crystal  space group  method  result
Ga2Si2O7  C2/c  derived from HSE06, and from the study of self-trapping (r²SCAN, with the carrier's self-interaction removed), with any spin-orbit correction  calculated band gap, with any spin-orbit shift, less the depth of the self-trapped hole's level 3.55 eV
Bi2In4S9  P21/m  HSE06 with spin-orbit coupling where it matters, averaged at 300 K, over all directions  mean hole mass in HSE06 1.74 mₑ